Compound, Space group, Method, Remark, Energy of formation [eV per atom]
monoclinic Ge2BiSbTe2Se3, Cm, AM05, doubtful: it includes the strain energy of another functional's geometry, -0.19